Computed values

With DFT (r2SCAN), we obtain for Si0.83Li0.17O1.75 glass (remark: a learned potential made the glass) a static dielectric constant of 4.61.

With r2SCAN+rVV10, we obtain for amorphous antimony-tellurium-selenium (35 at.% Sb, 25 at.% Te and 40 at.% Se) (remark: a learned potential made the glass) a mass per unit volume of 5.453 g/cm^3, a Young's modulus E of 19.9 GPa, an avg. bond length of 2.730 Å and a formation energy per atom of -0.106 eV/atom.